Calculated properties

transition state of the gas-phase silylation Sc(Me-amd)Cp2 + SiH4 → Sc(Me-amd)(SiH3)Cp + CpH, singlet path; Me-amd: N,N'-dimethylacetamidinate by ωB97X-D3(BJ) → magnitude of the imaginary vibrational frequency 283 cm-1, Sc–H bond length (additional bond between the reactants) 2.08 Å, Mayer bond order of the additional Sc–H bond between the two reactants 0.13, overall charge on the first reactant's atoms by Hirshfeld (stockholder) partitioning 0.21 e
transition state of the gas-phase protolysis WH2Cp2 + CH3SH → WH2(CH3S)Cp + CpH, singlet path by ωB97X-D3(BJ) → magnitude of the imaginary vibrational frequency 1289 cm-1, overall charge on the first reactant's atoms by Hirshfeld (stockholder) partitioning -0.03 e
transition state for the abstraction channel leading to B(CH$_{2}$)(CH$_{3}$)$_{2}$ + NH$_{3}$ in the gas-phase reaction of B(CH$_{3}$)$_{3}$ with NH$_{2}$, doublet path by ωB97X-D3(BJ) → magnitude of the imaginary vibrational frequency 1608 cm-1, overall charge on the first reactant's atoms by Hirshfeld (stockholder) partitioning 0.03 e, spin density summed over the first reactant's atoms 0.42
the transition state of the gas-phase ligand exchange Ti(N(CH3)2)2Cl2 + SiH3N(CH3)2 → Ti(N(CH3)2)3Cl + SiH3Cl, singlet path by ωB97X-D3(BJ) → magnitude of the imaginary vibrational frequency 151 cm-1, overall charge on the first reactant's atoms by Hirshfeld (stockholder) partitioning 0.02 e
the transition state of the gas-phase insertion SiH(CH3)3 + SiCl2 → CH3Si(CH3)2SiHCl2, singlet path by ωB97X-D3(BJ) → magnitude of the imaginary vibrational frequency 353 cm-1, overall charge on the first reactant's atoms by Hirshfeld (stockholder) partitioning 0.16 e
WOF$_{4}$ + SiCl(CH$_{3}$)$_{3}$ → WOClF$_{3}$ + SiF(CH$_{3}$)$_{3}$ TS (ligand exchange, gas phase), singlet path by ωB97X-D3(BJ) → magnitude of the imaginary vibrational frequency 170 cm-1, overall charge on the first reactant's atoms by Hirshfeld (stockholder) partitioning -0.15 e
transition state of the gas-phase abstraction Ti(N(CH3)2)2Cl2 + SiH3 → Ti(N(CH3)2)2Cl + SiH3Cl, doublet path by ωB97X-D3(BJ) → magnitude of the imaginary vibrational frequency 148 cm-1, Ti–Si bond length (additional bond between the reactants) 2.70 Å, Mayer bond order of the additional Ti–Si bond between the two reactants 0.47, overall charge on the first reactant's atoms by Hirshfeld (stockholder) partitioning -0.03 e, spin density summed over the first reactant's atoms 0.68
PtHCl(CO)$_{2}$ + SiH$_{4}$ → PtH$_{2}$(CO)$_{2}$ + SiH$_{3}$Cl TS (ligand exchange, gas phase), singlet path, step 1 of 2 by ωB97X-D3(BJ) → magnitude of the imaginary vibrational frequency 167 cm-1, Pt–Si bond length (additional bond between the reactants) 2.64 Å, Mayer bond order of the additional Pt–Si bond between the two reactants 0.33, overall charge on the first reactant's atoms by Hirshfeld (stockholder) partitioning 0.01 e
the transition state of the gas-phase ligand exchange PtH(CH3)2Cp + AlH3 → PtH2(CH3)Cp + AlH2(CH3), singlet path, step 1 of 2 by ωB97X-D3(BJ) → magnitude of the imaginary vibrational frequency 343 cm-1, Pt–Al bond length (additional bond between the reactants) 2.78 Å, Mayer bond order of the additional Pt–Al bond between the two reactants 0.24, overall charge on the first reactant's atoms by Hirshfeld (stockholder) partitioning 0.25 e
transition state of the gas-phase protolysis Ru(dmpd)2 + CH3OH → Ru(CH3O)(dmpd) + Hdmpd, singlet path; Hdmpd: 2,4-dimethyl-1,3-pentadiene, dmpd: 2,4-dimethylpentadienyl by ωB97X-D3(BJ) → magnitude of the imaginary vibrational frequency 1199 cm-1, overall charge on the first reactant's atoms by Hirshfeld (stockholder) partitioning 0.09 e
TaH(CH$_{3}$)$_{2}$Cl$_{2}$ + BH$_{3}$ → TaH$_{2}$(CH$_{3}$)Cl$_{2}$ + BH$_{2}$CH$_{3}$ TS (ligand exchange, gas phase), singlet path, step 2 of 2 by ωB97X-D3(BJ) → magnitude of the imaginary vibrational frequency 189 cm-1, Ta–B bond length (additional bond between the reactants) 2.26 Å, Mayer bond order of the additional Ta–B bond between the two reactants 0.54, Ta–H bond length (additional bond between the reactants) 2.10 Å, Mayer bond order of the additional Ta–H bond between the two reactants 0.25, overall charge on the first reactant's atoms by Hirshfeld (stockholder) partitioning 0.13 e
the transition state of the gas-phase ligand exchange Hf(N(CH3)2)4 + SiH2Cl2 → Hf(N(CH3)2)3Cl + SiH2ClN(CH3)2, singlet path, step 2 of 2 by ωB97X-D3(BJ) → magnitude of the imaginary vibrational frequency 85 cm-1, overall charge on the first reactant's atoms by Hirshfeld (stockholder) partitioning 0.18 e
the transition state of the gas-phase reaction HfCp2Cl2 + Si(OSiH3)3 → HfCp2Cl + SiCl(OSiH3)3, doublet path; second reactant: a molecular model of an E′ centre, which is a threefold Si with an unpaired electron; surface modeled: silica by ωB97X-D3(BJ) → magnitude of the imaginary vibrational frequency 349 cm-1, Hf–Si bond length (additional bond between the reactants) 4.00 Å, Mayer bond order of the additional Hf–Si bond between the two reactants 0.17, Cl–Si bond length (additional bond between the reactants) 2.91 Å, Mayer bond order of the additional Cl–Si bond between the two reactants 0.18, overall charge on the first reactant's atoms by Hirshfeld (stockholder) partitioning 0.13 e
TS of the protolysis RuF5(g) + (CH3)3CNH2(g) → Ru((CH3)3CNH)F4(g) + HF(g), quartet state by ωB97X-D3(BJ) → magnitude of the imaginary vibrational frequency 309 cm-1, F–N bond length (additional bond between the reactants) 3.77 Å, Mayer bond order of the additional F–N bond between the two reactants 0.13, overall charge on the first reactant's atoms by Hirshfeld (stockholder) partitioning -0.18 e, spin density summed over the first reactant's atoms 2.80
gas-phase protonolysis TS for Al(CH$_{3}$)$_{3}$ + PH$_{3}$ → Al(CH$_{3}$)$_{2}$(PH$_{2}$) + CH$_{4}$, singlet path by ωB97X-D3(BJ) → magnitude of the imaginary vibrational frequency 1278 cm-1, Al–H bond length (additional bond between the reactants) 1.72 Å, Mayer bond order of the additional Al–H bond between the two reactants 0.23, overall charge on the first reactant's atoms by Hirshfeld (stockholder) partitioning 0.00 e
the transition state of the gas-phase ligand exchange RhCl3 + SiH2Cl2 → RhHCl2 + SiHCl3, triplet path by ωB97X-D3(BJ) → magnitude of the imaginary vibrational frequency 81 cm-1, Rh–Si bond length (additional bond between the reactants) 2.63 Å, Mayer bond order of the additional Rh–Si bond between the two reactants 0.38, overall charge on the first reactant's atoms by Hirshfeld (stockholder) partitioning -0.08 e, spin density summed over the first reactant's atoms 2.02
the transition state of the gas-phase abstraction Rh(EtCp)(cod) + H → Rh(cyclo[CH2CH2CHCHCH2CHCHCH])(EtCp) + H2, doublet path; cod: 1,5-cyclooctadiene by ωB97X-D3(BJ) → magnitude of the imaginary vibrational frequency 1330 cm-1, overall charge on the first reactant's atoms by Hirshfeld (stockholder) partitioning 0.05 e, spin density summed over the first reactant's atoms 0.52
aqueous first transition state for Si-N bond cleavage of Si(NH2)3-NHSi(OH)3, a Si3N4 cluster, by HF plus H3O⁺, 3 further explicit waters, etchant at 1 mol/L, its parts already together, associative path; at this point: Si-F forms by B3LYP-D4/C-PCM → magnitude of the imaginary vibrational frequency 120 cm-1
transition state for protolytic elimination of HF from RhF$_{6}$ + CH$_{3}$CH(CH$_{3}$)OH to form Rh(CH$_{3}$CH(CH$_{3}$)O)F$_{5}$ in the gas phase, quartet path by ωB97X-D3(BJ) → magnitude of the imaginary vibrational frequency 89 cm-1, overall charge on the first reactant's atoms by Hirshfeld (stockholder) partitioning -0.24 e, spin density summed over the first reactant's atoms 2.00
OsO$_{4}$ + HF → OsO$_{3}$(OH)F addition transition state in the gas phase, singlet path by ωB97X-D3(BJ) → magnitude of the imaginary vibrational frequency 943 cm-1, overall charge on the first reactant's atoms by Hirshfeld (stockholder) partitioning 0.12 e
In(CH$_{3}$)$_{3}$ + GeH$_{4}$ → InH(CH$_{3}$)$_{2}$ + GeH$_{3}$CH$_{3}$ TS (ligand exchange, gas phase), singlet path by ωB97X-D3(BJ) → magnitude of the imaginary vibrational frequency 445 cm-1, In–Ge bond length (additional bond between the reactants) 2.88 Å, Mayer bond order of the additional In–Ge bond between the two reactants 0.29, overall charge on the first reactant's atoms by Hirshfeld (stockholder) partitioning 0.04 e
gas-phase protonolysis TS for TiBr$_{4}$ + CH$_{3}$CH$_{2}$OH → Ti(CH$_{3}$CH$_{2}$O)Br$_{3}$ + HBr, singlet path by ωB97X-D3(BJ) → magnitude of the imaginary vibrational frequency 826 cm-1, overall charge on the first reactant's atoms by Hirshfeld (stockholder) partitioning -0.10 e
transition state of the gas-phase ligand exchange Sc(acac)3 + BH3 → ScH(acac)2 + BH2OC(CH3)(CHC(CH3)(O)), singlet path, step 2 of 2; acac: acetylacetonate by ωB97X-D3(BJ) → magnitude of the imaginary vibrational frequency 517 cm-1, Sc–B bond length (additional bond between the reactants) 2.91 Å, Mayer bond order of the additional Sc–B bond between the two reactants 0.15, overall charge on the first reactant's atoms by Hirshfeld (stockholder) partitioning 0.26 e
gas-phase protolysis TS, RuOF$_{4}$ + (CH$_{3}$)$_{3}$CNH$_{2}$ ⟶ RuO((CH$_{3}$)$_{3}$CNH)F$_{3}$ + HF, singlet path by ωB97X-D3(BJ) → magnitude of the imaginary vibrational frequency 742 cm-1, overall charge on the first reactant's atoms by Hirshfeld (stockholder) partitioning -0.21 e